First-principles data

With DFT-r2SCAN, we obtain for Ru impurity in trimolybdenum silicide [Pm-3n, #223] (chemical-potential range limited by precipitation of the pure elements or by vacancies forming spontaneously, without other compounds as competing phases) (remark: this method missed its lab check; this route is in doubt) an equilibrium activation energy of diffusion by Mo vacancies, from its most stable site (Mo-rich) of 4.82 eV and an equilibrium activation energy of diffusion by Mo vacancies, from its most stable site (Si-rich) of 4.38 eV.